r2SCAN on r2SCAN+rVV10 geometries gives a surface Rh atom (bonded to 9 Rh, and to O of the adsorbate; 0.1 Å above the adsorbate-free surface's top heavy atom) beside intact adsorbed H2O2 on bare Rh(111) surface (coverage 1.01 per nm²) (remark: at best metastable, as a reacted form is lower) a ground-state q_Bader(Rh) of 0.10 e and a Bader charge on core-ionised Rh, counting the hole's positive charge of -0.02 e.
r2SCAN predicts that rhodium interstitial in amorphous HfSiO₄ (charge -1, mean over cells' lowest sites) (remark: a learned potential made the glass) has a Bader charge on the Rh atom of -0.25 e and a N↑ − N↓ of 0 μB.
r2SCAN gives an Rh atom occupying an W site in amorphous WSi₂ (mean over sites) (remark: a learned potential made the glass) a Bader charge on the Rh atom of -1.01 e, a Bader volume of Rh of 17.1 Å³, a Rh magmom of 0.0 μB and a NN distance around Rh of 2.35 Å.
r2SCAN predicts that rhodium interstitial in amorphous SiO₂ (charge 0, mean over cells' lowest sites) (remark: a learned potential made the glass) has a Bader charge on the Rh atom of 0.01 e and a N↑ − N↓ of 1 μB.